With PBEsol, we obtain for the (1 1 0) surface of hawleyite (cadmium monosulfide) (18.6 Å slab) a mean distance to the nearest neighbour of 2.499 Å, a distance between the film's outermost nuclei of 16.85 Å and a shortest distance between two atoms of 2.452 Å. With PBE, we obtain for a (0 1 0)-oriented AsSSbTe2 surface in C2/m, #12 (8.1 Å slab) a mean distance to the nearest neighbour of 2.510 Å, a distance between the film's outermost nuclei of 9.667 Å and a shortest distance between two atoms of 2.318 Å. Calculations on a sheet of Janus PtSSe in P3m1 (3 layers) with PBE+D3(BJ) yield a mean distance to the nearest neighbour of 2.449 Å, a height between the outermost atoms of 12.13 Å and a mean spacing of the layers of 4.796 Å. Calculations on a (0001)-oriented GeSiTa surface in P3212, #153 (8.9 Å slab) with PBE yield a mean distance to the nearest neighbour of 2.603 Å, a distance between the film's outermost nuclei of 7.144 Å and a shortest distance between two atoms of 2.537 Å. With PBEsol, we obtain for the (10-10) surface of Ta2NbN3 (tantalum niobium nitride) in P-62m, #189 (13.5 Å slab) a mean distance to the nearest neighbour of 2.047 Å, a distance between the film's outermost nuclei of 12.54 Å and a shortest distance between two atoms of 1.962 Å. Calculations on the (1 0 0) surface of Hf4AgCu intermetallic in C2/m, #12 (11.3 Å slab) with PBEsol yield a mean distance to the nearest neighbour of 2.821 Å, a distance between the film's outermost nuclei of 9.206 Å and a shortest distance between two atoms of 2.756 Å. With PBE, we obtain for the (0 1 0) surface of NbMo intermetallic in Cmmm, #65 (18.4 Å slab) a mean distance to the nearest neighbour of 2.757 Å, a distance between the film's outermost nuclei of 16.10 Å and a shortest distance between two atoms of 2.684 Å. With PBEsol, we obtain for a (11-20)-oriented AsBiInSb surface in R3m, #160 (8.2 Å slab) a mean distance to the nearest neighbour of 2.770 Å, a distance between the film's outermost nuclei of 7.412 Å and a shortest distance between two atoms of 2.673 Å.